1. Al3Co2W3 (P-62m): DFT (PBEsol) density of states N(E) averaged over approximately EF ± 0.2 eV 0.644 states/eV per atom, G_VRH 68.54 GPa, aggregate Young's modulus Y (VRH) 185.4 GPa, C11 257.1 GPa, C12 179.8 GPa, C13 156.8 GPa
2. Sc2H2IBr3 (P3m1): HSE06+BSE 589 nm refractive index with excitonic contributions included 2.656
3. TiHf2Mg2 (I4/mmm): DFT (PBEsol) formation enthalpy 0.02 eV atom⁻¹
4. Ta2HfC (Cmcm): DFT (PBEsol) density of states N(E) averaged over approximately EF ± 0.4 eV 0.474 states/eV per atom, relative energy taking the Cmmm atomic ordering with 67% unlike-species pairs as zero 135.0 meV/atom